PBEsol + defect scattering theory run on Hf2Si (I4/mcm) (remark: not checked against measurements; this defect holds the excess only above a site fraction of about 1e-06 at 400 °C) finished: residual resistivity per at.% of excess Hf (dilute limit, with Hf on Si's site as the compensating defect) = 80.7 μΩ cm
PBEsol + defect scattering theory run on AlHf (Cmcm, orthorhombic) (remark: not checked against measurements) finished: residual resistivity per at.% of excess Hf (dilute limit, with Hf on Al's site as the compensating defect) = 34.5 μΩ cm, residual resistivity per at.% of excess Al (dilute limit, with Al on Hf's site as the compensating defect) = 31.7 μΩ cm